Calculated properties

monoclinic Ga2O3, beryllium atom occupying a gallium lattice site paired with a chlorine atom occupying an oxygen lattice site, charge 0, at a 4-fold site of Ga and a 3-fold site of O, Cs symmetry, local vibrational mode: the highest of 2 by RPBE at r2SCAN's lattice (remark: its lab check passed, but had no case like this) → ν_harm 884 cm-1
amorphous In-Ga-O with In:Ga = 2:1, O atom (bonded to 4 In; 2.64 Å from the defect) at interstitial H (charge -1; as H on metal; nearest metals In at 1.9 Å, In at 1.9 Å, In at 2.8 Å, In at 3.0 Å and In at 3.3 Å) by DFT (r2SCAN) (remark: such values missed their lab check; a learned potential made the glass; usually not the lowest form at this charge; includes a lasting rearrangement of the glass) → ¹⁷O C_Q 2.46 MHz, electric field gradient asymmetry parameter 0.49
amorphous SiO2 with 4.1 Si-CH3 per nm², C atom (in C11H20O2; bonded to H and 2 C) of reacted 2,2,6,6-tetramethyl-3,5-heptanedione (enol) (turned into C12H23O2 (with CH3 from the slab, on Si)), coverage 0.34 per nm² by r2SCAN+rVV10 (remark: one small patch, and a learned potential made the glass; other products may be lower) → C-H bond distance 1.08 Å, smallest bonded C–C distance 1.34 Å, upper end of the C–C bond-length range 1.51 Å, vertical distance above the highest heavy atom of the adsorbate-free surface 0.5 Å
dissociative attachment process e + SiF2ClBr → F⁻ + SiFClBr in the gas phase by ωB97M-V//ωB97X-D3(BJ) (remark: not checked against measurements) → thermodynamic energy threshold E_thr at 0 K 3.37 eV